DFT results

a shorted capacitor of polar (Pca21) Hf0.5Zr0.5O2 (001) between W(110) electrodes, 8 cation planes thick, ordered alloy, bcc W strained to fit the film, abrupt single-domain model, polarization counted from cubic fluorite, with Ta in place of the metal of the electrode's first plane at its top interface, polarized away from the top interface, planes counted from the interface that the polarization points away from by r2SCAN+rVV10 (remark: not checked against measurements) => average cation Bader charge in cation layer 1 2.38 e, average cation Bader charge in cation layer 2 2.67 e, average cation Bader charge in cation layer 3 2.67 e, average cation Bader charge in cation layer 4 2.67 e, average cation Bader charge in cation layer 5 2.67 e, average cation Bader charge in cation layer 6 2.67 e
a shorted capacitor of wurtzite AlN (0001) between Ag(001) electrodes, 8 cation planes thick, fcc Ag strained to fit the film, abrupt single-domain model, planes counted from the interface that the polarization points away from by r2SCAN+rVV10 (remark: not checked against measurements; the electrode is strained by up to 7.0%; an electrode reconstructed) => average cation Bader charge in cation layer 1 2.39 e, average cation Bader charge in cation layer 2 2.40 e, average cation Bader charge in cation layer 3 2.40 e, average cation Bader charge in cation layer 4 2.40 e, average cation Bader charge in cation layer 5 2.40 e, average cation Bader charge in cation layer 6 2.40 e
a shorted capacitor of polar (Pca21) Hf0.5Zr0.5O2 (001) between Mo(110) electrodes, 8 cation planes thick, ordered alloy, bcc Mo strained to fit the film, abrupt single-domain model, polarization counted from cubic fluorite, polarized from bottom to top, with one added O atom between cation planes 5 and 6 from the bottom, one per 79 Å², neutral cell, planes counted from the interface that the polarization points away from by r2SCAN+rVV10 (remark: not checked against measurements; the added atom left the layer that it was put in; the defect may be spread over several sites) => average cation Bader charge in cation layer 1 2.47 e, average cation Bader charge in cation layer 2 2.67 e, average cation Bader charge in cation layer 3 2.67 e, average cation Bader charge in cation layer 4 2.67 e, average cation Bader charge in cation layer 5 2.67 e, average cation Bader charge in cation layer 6 2.67 e
parallel-plate capacitor of wurtzite-type Al0.67Sc0.33N(0001) with both Al(111) plates grounded, 8 cation planes thick, ordered alloy with zigzag chains of the rarer cation, fcc Al strained to fit the film, abrupt single-domain model, polarized from bottom to top, with one N moved from the film's outermost layer into the electrode at the bottom interface, one per 55 Å², neutral cell, planes counted from the interface that the polarization points away from by r2SCAN+rVV10 (remark: not checked against measurements; an electrode reconstructed) => average cation Bader charge in cation layer 1 1.99 e, average cation Bader charge in cation layer 2 2.23 e, average cation Bader charge in cation layer 3 2.22 e, average cation Bader charge in cation layer 4 2.23 e, average cation Bader charge in cation layer 5 2.23 e, average cation Bader charge in cation layer 6 2.23 e
a shorted capacitor of wurtzite Al0.86B0.14N (0001) between N-ended TaN(111) electrodes, 8 cation planes thick, ordered alloy with zigzag chains of the rarer cation, rock-salt TaN strained to fit the film, single domain, planes counted from the interface that the polarization points away from by r2SCAN+rVV10 (remark: not checked against measurements; an electrode reconstructed; an interface reacted) => average cation Bader charge in cation layer 1 2.36 e, average cation Bader charge in cation layer 2 2.37 e, average cation Bader charge in cation layer 3 2.36 e, average cation Bader charge in cation layer 4 2.36 e, average cation Bader charge in cation layer 5 2.36 e, average cation Bader charge in cation layer 6 2.36 e